First-principles data

HSE06 gives AlW4Ge (I422) a density of states N(E) averaged over approximately EF ± 0.2 eV of 0.469 states/eV per atom, a G_Hill of 116.4 GPa, an aggregate Young's modulus Y (VRH) of 305.5 GPa, an elastic stiffness constant C11 of 411.1 GPa, an elastic stiffness constant C12 of 230.3 GPa and an elastic stiffness constant C13 of 187.4 GPa. HSE06 gives Cu4Ni (I4/m) (with the lattice vectors of PdCu4) a density of states N(E) averaged over approximately EF ± 0.2 eV of 0.305 states/eV per atom.